RPBE//rev-vdW-DF2 gives dissociation of adsorbed CH2N into CH2* and N* on Si-terminated C54 TiSi2(111) an activation energy from the adsorbed reactant of 1.00 eV. ωB97M-V/SMD//B3LYP-D4 gives Si–Sn bond cleavage in SiH3-SnH3 (a cluster model of SiGeSn) by OH⁻ in aqueous solution (3 further explicit waters, etchant at 1 mol/L, associative path) (remark: this method missed its lab check; the change with temperature is unreliable) a Δ‡G at 80 °C (greatest increase from the reactants or any preceding local minimum) of 63.1 kJ mol⁻¹ and a log10 of the per-bond transition state theory rate in s⁻¹ at 80 °C in 1 M etchant of 3.5. HSE06 on r2SCAN+rVV10 geometries gives In-substituted wurtzite Al0.75Sc0.25N (4.17% cation-site substitution) (stress-free, one quasi-random Al34Sc12In2N48 cell, uniform polarization reversal through the layered hexagonal structure) a calculated bandgap energy (at the transition state) of 3.19 eV. r2SCAN+rVV10 predicts that Be-Sn co-doped wurtzite GaN with 25% Be and 25% Sn on the cation sites (stress-free, one quasi-random Ga24Be12Sn12N48 cell) (remark: not checked against measurements) has an ε_⊥^S (static, E ⊥ c) of 11.62 and a static dielectric constant parallel to c at constant strain, ε_∥^S of 12.79. optB88-vdW//r2SCAN+rVV10 predicts that H2 adsorbed on a full inhibitor layer of butylphosphonic acid (bound by BuPO3H2 → PC4H10O3* + ½ H2; 5.4 per nm²) on clean (110) surface of tungsten (1.48 nm² cell) (remark: r2SCAN+rVV10 missed its lab check on layers' densities and losses) has an adsorption energy for molecular (undissociated) adsorption, negative if favorable of 0.09 eV. ωB97M-V//PBE0-D3(BJ) predicts that the gas-phase reaction AlCl3(C2H4) → AlCl3 + C2H4 (remark: this method missed its lab check) has a bond-breaking enthalpy at 298 K of 56.0 kJ mol⁻¹, a reaction Gibbs free energy at 298 K and 1 bar of 17 kJ mol⁻¹, a reaction Gibbs free energy at 500 K and 1 bar of -11 kJ mol⁻¹ and a reaction Gibbs free energy at 700 K and 1 bar of -38 kJ mol⁻¹. RPBE//rev-vdW-DF2 predicts that I2* → 2 I* on Si-terminated tetragonal MoSi2(112) (remark: not checked against measurements) has a reaction energy for separately adsorbed reactants and products of -1.86 eV. transition-state theory on HSE06-D3(BJ)//r2SCAN+rVV10 predicts that the reaction MoO2Cl* + H2 → MoHO2* + HCl on amorphous MoO3 with 4.1 OH per nm² (a model of molybdenum's native oxide), carrying the product of O-H* + MoO2Cl2 → O-MoO2Cl* + HCl (1.46 nm² cell, gas at 10 Pa) (remark: not checked against measurements; an approximate top, which may be no true saddle; one patch of a glass that a learned potential made; the precursor's own reaction is doubtful; with estimated vibrations) has a log10 of the net rate per site in s⁻¹ at 150 °C, for this reaction in the absence of competing ones of -11.9, a log10 of the net rate per site in s⁻¹ at 250 °C, for this reaction in the absence of competing ones of -9.1, a log10 of the net rate per site in s⁻¹ at 350 °C, for this reaction in the absence of competing ones of -7.2 and a log10 of the net rate per site in s⁻¹ at 450 °C, for this reaction in the absence of competing ones of -5.8.